We ran PET-OMat-S (machine-learned potential) on a neutral vacancy on the N sublattice (site 2 of 4) in Y₃Sc₄N₇ (space group #71) (28-atom supercell, elemental reference states) and found that its defect formation energy is 3.35 eV.
We ran BEEF-vdW on the ordered In₀.₈Ga₀.₂Te₀.₈Se₀.₂ (100) surface (space group #44) (8.5 Å thick layer) (remark: doubtful: it includes the strain energy of another functional's geometry) and found that its γ_surf is 0.21 J m-2.
We ran r2SCAN on a neutral Fe-on-Ni antisite in inverse spinel NiFe2O4 (space group Imma) (28-atom cell) and found that its average outward movement of the atoms coordinating the defect site is -0.027 Å and its largest host-atom relaxation distance is 0.046 Å.
We ran MS-B86bl on ZrZn₃ (space group #194) and found that its theoretical E_g is 0.00 eV.
We ran PBEsol on Zr₃Pd₅ (space group #123) and found that its theoretical E_g is 0.00 eV.
We ran HSE06 on a P-for-Se substitution in BeAg₂GeSe₄ (space group #82) (sublattice concentration 1/16) (remark: doubtful: a missing or small moment may come from starting with too little spin, or none) and found that its theoretical largest gap near E_F is 1.447 eV and its theoretical electronic gap between occupied and empty levels is 0.000 eV.
We ran GW (G0W0 from r2SCAN) on MgAs₂P₂ (space group #14) and found that its theoretical E_g is 0.84 eV.
When a neutral W-on-Mo antisite in a sheet of WMo2O8 (33-atom cell, from the pure elements) is calculated with AM05 (remark: doubtful: it includes the strain energy of another functional's geometry), the defect formation energy is -0.30 eV.
We ran PBEsol on La₂Cu₂O₅ (space group #8) and found that its cell parameter a is 7.573 Å, its unit-cell parameter b is 16.11 Å and its c-axis length is 5.296 Å.
We ran r2SCAN on Cu₃GaAl₂Se₆ (space group #5) and found that its E_form is -0.69 eV atom⁻¹.
We ran r2SCAN on a neutral vacancy on the Ge sublattice in ordered Sn₀.₅Ge₀.₅O₂ (space group #12) (36-atom supercell, elemental reference states) and found that its defect formation energy is 11.37 eV.
When a (110) slab of Y₃Zn₂Ga (~8 Å thick, outermost Ga replaced by Sn) is calculated with HSEsol, the theoretical E_g is 0.00 eV.
When a neutral vacancy on the I sublattice in K₂TeBr₄I₂ (space group #12) (36 atoms per supercell) is calculated with SOGGA, the theoretical electronic gap between occupied and empty levels is 0.443 eV.
We ran PET-OMat-S (machine-learned potential) on Ag5Al4 (space group I4/mmm) (remark: without LO-TO splitting) and found that its maximum zone-center phonon frequency (no LO-TO splitting) is 248 cm⁻¹.
We ran M11 on a Cl-for-Se substitution in NaAlSe₂ (space group #122) (sublattice concentration 1/16) and found that its theoretical electronic gap between occupied and empty levels is 4.019 eV, its net spin magnetisation per cell is 1 Bohr magnetons and its maximum local spin moment is 0.108 Bohr magnetons.
When a neutral vacancy on the Ru sublattice (site 3 of 3) in Ru₅CoAl₆ (space group #123) (24-atom supercell, elemental reference states) is calculated with LDA (remark: doubtful: it includes the strain energy of another functional's geometry), the defect formation energy is 1.46 eV.
When a P-for-O substitution in RaB₂SnO₆ (space group #148) (sublattice concentration 1/18) is calculated with r2SCAN (remark: doubtful: the cell isn't fully relaxed), the theoretical largest gap near E_F is 1.712 eV and the theoretical electronic gap between occupied and empty levels is 1.712 eV.
When the Ti₂Al (001) surface (space group #62) (12.6 Å thick layer) is calculated with HSE06, the E_vac − E_F is 3.75 eV.
We ran PBEsol on TaNb₂O₆ (space group #136) and found that its E_form is -2.64 eV atom⁻¹.
When an isolated sheet of HfPt₂S₆ (space group #148) (layer count 1) is calculated with G0W0+BSE, the binding energy E_bind of the lowest momentum-direct exciton is 0.801 eV and the first bright exciton energy E_X is 2.156 eV.
We ran PET-OMat-S (machine-learned potential) on a Ta-for-Nb substitution in A15 Nb₃Ge (space group #223) (sublattice concentration 1/24) and found that its substitutional energy is 0.19 eV.
We ran rev-vdW-DF2 on CuCN2 (space group Cmcm) (remark: doubtful) and found that its D(E) averaged from about 0.4 eV below to about 0.4 eV above E_F is 0.349 states/eV per atom.
We ran HSE06 on the MoCoP (100) surface (space group #62) (8.6 Å thick layer) and found that its theoretical E_g is 0.00 eV.
We ran HISS on a H-for-N substitution in rock-salt MnN (space group #225) (sublattice concentration 1/16) (remark: not the ground state) and found that its D(E) averaged from about 0.4 eV below to about 0.4 eV above E_F is 0.135 states/eV per atom, its spin polarisation near the Fermi level is 99.86 %, its net spin magnetisation per cell is 66 Bohr magnetons and its maximum local spin moment is 4.265 Bohr magnetons.